First-principles data

| crystal | case | functional | remark | result |
|---|---|---|---|---|
| gaseous FeI2 | name: iron diiodide | ωB97M-V//ωB97X-D3(BJ) | - | proportion of Fe 3d character in the vertically ionised molecular orbital 100 %; r_rms of the orbital vacated on vertical ionisation 0.8 Å |
| gaseous Fe(NO)2 | name: dinitrosyliron | ωB97M-V//ωB97X-D3(BJ) | spin-contaminated; not a one-electron transition, so may not be a spectrum's first strong band | proportion of Fe 3d character in the vertically ionised molecular orbital 76 %; proportion of Fe 4s character in the vertically ionised molecular orbital 20 %; r_rms of the orbital vacated on vertical ionisation 1.0 Å |
| gaseous FeO | name: iron monoxide | ωB97M-V//ωB97X-D3(BJ) | - | proportion of Fe 3d character in the vertically ionised molecular orbital 100 %; r_rms of the orbital vacated on vertical ionisation 0.8 Å |
| gaseous FeCp(SiH3)(CO)2 | name: dicarbonyl(cyclopentadienyl)(silyl)iron | ωB97M-V//ωB97X-D3(BJ) | - | proportion of Fe 3d character in the vertically ionised molecular orbital 76 %; proportion of C 2p character in the vertically ionised molecular orbital 13 %; proportion of O 2p character in the vertically ionised molecular orbital 8 %; r_rms of the orbital vacated on vertical ionisation 1.3 Å |
| gaseous FeI2(CO) | name: carbonyldiiodoiron | ωB97M-V//ωB97X-D3(BJ) | - | proportion of Fe 3d character in the vertically ionised molecular orbital 95 %; r_rms of the orbital vacated on vertical ionisation 0.9 Å |